Computed values

Q: What does PET-OMat-S (machine-learned potential) give for Hf$_2$PbGeO$_8$ (space group Cmm2)?
A: The frequency of the lowest Γ-point optical mode (negative values denote imaginary frequencies) is 73.25 1/cm, the average κ$_L$ at room temperature is 8.823 W/m-K and the orientation-averaged phonon thermal conductivity at room temperature for isotopically pure material is 8.860 W/m-K.

Q: What does GGA-PBEsol give for CuAl2-type iron digermanide (3 GPa)?
A: The net spin moment is 0.3 μB/atom.